Simulation summary

Task: estimate the DFT-r2SCAN result for HfNi₂Si₂ [I4/mmm].
Answer: density 8.76 g/cm³, energy above competing phases -8 meV/atom, cohesive energy 5.78 eV/atom and states at Fermi level 0.47 per eV per atom

Q: What does DFT-r2SCAN give for Be₃₂Se₃₁I [P4̄3m]?
A: The density is 4.27 g/cm³, the energy above competing phases is 42 meV/atom, the cohesive energy is 4.03 eV/atom and the states at Fermi level is 0.07 per eV per atom.